Simulation summary

hydroxylated anatase TiO2(001), with 4.7 terminal OH per nm², C atom (bonded to 3 H and C; 2.1 Å above the adsorbate-free surface's top heavy atom) of intact adsorbed iPrOH, coverage 0.78 per nm²; PBEsol ΔSCF on r2SCAN+rVV10 geometries (remark: not checked against measurements; the real surface's full reconstruction is left out); core-level C 1s binding-energy shift (relative to C bonded to 3 H and C in gaseous iPrOH, 1.52 Å from its heavy neighbour) -0.14 eV
sinoite (N₂OSi₂), V_{N}-C_{N}, charge +2, atom: C with 3 Si at 1.70 to 1.81 Å, part of the defect; PBEsol ΔSCF on r2SCAN geometries (remark: such values missed their lab check); C 1s BE shift referenced to the carbon-on-nitrogen defect with charge -1 3.01 eV